Formula, Symmetry, Case, Theory, Result
trigonal ordered Al0.75Ga0.25N, #156, "neutral N vacancy (V_N) (site 4 of 4), calculated in a cell of 32 atoms", DFT (r2SCAN), calculated E_gap (HOMO-LUMO) 0.000 eV
monoclinic rubidium tetrachloroaurate, #15, "Au-site Cd (Cd_Au), sublattice concentration 1/6", hybrid DFT (HSE06), unit cell dimension a 12.81 Å; lattice constant b 6.005 Å; unit cell dimension c 10.21 Å; mean dopant–neighbour distance over the 4 closest atoms 2.429 Å; relative change in mean atomic volume 0.069 %